{"formula": "MnPt12Ga3", "sg": "P4/mmm", "xc": "DFT (r2SCAN)", "Mn 3d partial density of states at the Fermi level per eV per Mn atom": 0.35, "Pt 5d partial density of states at the Fermi level per eV per Pt atom": 0.84, "Ga 4s partial density of states at the Fermi level per eV per Ga atom": 0.10, "Ga 4p partial density of states at the Fermi level per eV per Ga atom": 0.092}
{"formula": "cesium manganese bromide (CsMnBr3)", "sg": "R-3m, #166", "xc": "r²SCAN+U+rVV10", "ab-plane hole mass [m0]": 3.1}
{"formula": "kappa-Co3AlC", "sg": "Pm-3m", "xc": "DFT (r2SCAN)", "mean Bader basin volume V_Bader of Co [Å³]": 12.2, "mean Bader basin volume V_Bader of Al [Å³]": 7.2, "mean Bader basin volume V_Bader of C [Å³]": 7.7}
{"formula": "Y4IrIn3", "sg": "P4/mmm, #123", "xc": "DFT (r2SCAN)", "remark": "metallic, and in good metals electrons carry most of the heat", "B/G": 2.37, "longitudinal sound velocity vL [km s⁻¹]": 3.87, "transverse sound velocity [km s⁻¹]": 2.01, "vm [km s⁻¹]": 2.25, "Debye characteristic temperature [K]": 229, "minimum phonon thermal conductivity [W/(m·K)]": 0.51}